Crystal & Functional & Remark & Cahill–Pohl κ_min at 300 K [W/(m·K)] & Cahill–Pohl κ_min in the high-temperature limit [W/(m·K)] & Longitudinal sound velocity [km s⁻¹] & Transverse sound speed cT [km s⁻¹] \\
\hline
melt-quenched amorphous Hf20.8Al5.6Zr5.6La2.8O65.3 & r2SCAN+rVV10 & a learned potential made the glass & 0.95 & 1.1 & 4.99 & 2.66 \\
melt-quenched amorphous Zr19.7Hf13.7O66.7 & r2SCAN+rVV10 & a learned potential made the glass & 1.0 & 1.1 & 5.45 & 2.73 \\
melt-quenched amorphous Hf15.7Zr13.3Ti4.3O66.7 & r2SCAN+rVV10 & a learned potential made the glass & 1.0 & 1.2 & 5.36 & 2.79 \\
melt-quenched amorphous Nb18.2Hf10Te2.1O69.7 & r2SCAN+rVV10 & a learned potential made the glass & 0.83 & 0.90 & 4.48 & 2.40 \\
melt-quenched amorphous SiCN:H (17 at.% Si, 23 at.% C, 18 at.% N and 42 at.% H, 2.080 g/cm3) & r2SCAN+rVV10 & a learned potential made the glass & 1.7 & 2.4 & 8.15 & 4.64 \\
melt-quenched amorphous indium-arsenic-tellurium (12 at.% In, 26 at.% As and 62 at.% Te) & r2SCAN+rVV10 & a learned potential made the glass; its conductivities tend to be high & 0.25 & 0.25 & 2.28 & 1.22 \\
melt-quenched amorphous Al26.9La17.9O30.9N24.3 & r2SCAN+rVV10 & a learned potential made the glass & 0.97 & 1.1 & 5.72 & 2.98 \\
amorphous Hf58Sr42 oxide & r2SCAN+rVV10 & a learned potential made the glass & 0.74 & 0.80 & 4.28 & 2.22 \\
amorphous Al61Mg17B14Si8 oxide & r2SCAN+rVV10 & a learned potential made the glass & 1.3 & 1.7 & 7.28 & 4.02 \\
melt-quenched amorphous Zr24.7Al6.6Hf5.4La1.9O38N23.3 & r2SCAN+rVV10 & a learned potential made the glass & 1.0 & 1.2 & 5.72 & 3.05 \\
melt-quenched amorphous antimony-selenium (57 at.% Sb and 43 at.% Se) & r2SCAN+rVV10 & a learned potential made the glass; its conductivities tend to be high & 0.28 & 0.29 & 2.42 & 1.30 \\
melt-quenched amorphous Ge18.3Si15O66.7 & r2SCAN+rVV10 & a learned potential made the glass; the cells have voids & 0.80 & 0.87 & 4.49 & 2.70 \\
melt-quenched amorphous Ga16.9Zn16.9In9.5O56.6 & r2SCAN+rVV10 & a learned potential made the glass & 0.93 & 1.0 & 5.01 & 2.52 \\
melt-quenched amorphous Zn20Ga9.2Sn6W4.8O60.1 & r2SCAN+rVV10 & a learned potential made the glass & 0.90 & 1.0 & 4.76 & 2.45 \\
melt-quenched amorphous Ti15.2Ta7.9Ge6.3Nb2.2O68.4 & r2SCAN+rVV10 & a learned potential made the glass & 0.93 & 1.0 & 4.80 & 2.66 \\
melt-quenched amorphous germanium-silicon-antimony-selenium (27 at.% Ge, 22 at.% Si, 12 at.% Sb and 39 at.% Se) & r2SCAN+rVV10 & a learned potential made the glass; its conductivities tend to be high & 0.41 & 0.43 & 3.25 & 1.82 \\